Within WC+SOC, ZnIn2 (Fm-3m) (remark: doubtful) is found to have a density of states N(E) averaged over approximately E_F ± 0.4 eV of 0.325 states/eV per atom.
Within r2SCAN, the (001) surface of V2Al3 (P4132) (11.6 Å film) is found to have a calculated band gap of 0.00 eV.
Zr₃RuFe₂(101) (No. 123) (film 12.0 angstroms in thickness) was studied in PBEsol, where its density of states N(E) averaged over approximately E_F ± 0.2 eV equals 0.772 states/eV per atom, its spin polarisation near the Fermi level equals 13.00 % and its maximum site-projected spin moment equals 0.619 μ_B.
Within HSE06, KBrF₆(11-20) (No. 166) (film 7.7 angstroms in thickness) is found to have a calculated direct gap E_g,dir of 5.435 eV.
A neutral Na-on-Te antisite defect (Na_Te) in NaZr₂AsTe₂ (No. 166) (24-atom supercell) was studied in HSE06, where its density of states N(E) averaged over approximately E_F ± 0.4 eV equals 0.208 states/eV per atom.
Within SevenNet-0+D3(BJ) (machine-learned potential), BaBi₂O₄ (No. 166) is found to have an incompressibility of 47 GPa.
Within optB88-vdW, a Ru atom occupying a Co lattice site (Ru_Co) (next to 4 Co and 8 Pt) in Co₂Pt₂PdNi (No. 99) (25% Ru-doped) is found to have a density of states N(E) averaged over approximately E_F ± 0.4 eV of 1.341 states/eV per atom, a spin polarisation near the Fermi level of -36.35 %, a total magnetization of the cell of 7.838 μ_B and a maximum site-projected spin moment of 1.789 μ_B.
A Cu atom occupying a Zn lattice site (Cu_Zn) (site 2 of 2) in CdHgZn₂Se₄ (No. 1) (substituted fraction x = 1/8) was studied in PBEsol, where its calculated widest DOS gap near the Fermi level E_F equals 0.207 eV and its calculated HOMO-LUMO gap equals 0.000 eV.